{"compound": "Pb2Sb2Te5", "space_group": "P-3m1", "method": "r2SCAN+rVV10", "volume [Å³/atom]": 33.4}
{"compound": "Na3SbS3", "space_group": "P213", "method": "DFT (r2SCAN)", "mean mass of the heavier carrier [mₑ]": 6.45, "ratio of the heavier carrier's mean mass to the lighter one's": 5.46}
{"compound": "SrCsI3", "space_group": "Cmcm", "method": "hybrid DFT (HSE06)", "calculated least direct gap [eV]": 4.90}
{"compound": "NbInO3", "space_group": "I41md", "method": "an independent-particle absorption spectrum (r2SCAN, shifted to HSE06's gap)", "birefringence at 589 nm": 0.172, "refractive index at 589 nm": 2.75, "calculated height of the onset of absorption above the band gap [eV]": 0.55}